First-principles data

[r2SCAN meta-GGA] ZnIr₂NiSc₄ in R3̄m, rhombohedral: absorptive part of the interband relative permittivity at 0.5 eV = 72, absorptive part of the interband relative permittivity at 0.75 eV = 54, absorptive part of the interband relative permittivity at 1 eV = 33, absorptive part of the interband relative permittivity at 1.25 eV = 17, absorptive part of the interband relative permittivity at 1.5 eV = 14, absorptive part of the interband relative permittivity at 2 eV = 8.8
[r²SCAN+U] PbCrO₄B in Pnma, orthorhombic: B0 = 87 GPa